{"compound": "Ta4AlB", "space_group": "P4/mcc", "method": "r2SCAN", "energy of formation [eV/atom]": -0.45}
{"compound": "MnPtSnO₆", "space_group": "P4₂nm, tetragonal", "method": "r²SCAN+U", "mean spins with what they induce (Mn) [μB]": 3}